Compound  Space group  Method  Calculated band gap [eV]
ordered Cd0.5Zn0.5Rh  Fm-3m, No. 225  PBEsol+DMFT  0.0
BaCdO2 (barium cadmium oxide)  Pnma, No. 62  HISS  2.9